Hf₃VFe₄ in P4/mmm, tetragonal was studied in DFT (PBEsol), where its average DOS within approximately ±0.2 eV of the Fermi level equals 0.701 states/eV per atom, its spin polarization ratio near the Fermi energy equals 50.27 %, its maximum local spin moment equals 0.702 μ_B, its MAE (positive for easy axis) equals 0.010 meV atom⁻¹, its E_MCA/V (easy axis positive) equals 0.113 MJ/m³ and its M_orb for the most magnetic atomic species equals 0.009 μ_B.
Within PBEsol+DMFT, RbCrS₂ in C2/c, monoclinic (fixed RbCrSe₂ cell) is found to have a calculated E_g of 0.00 eV.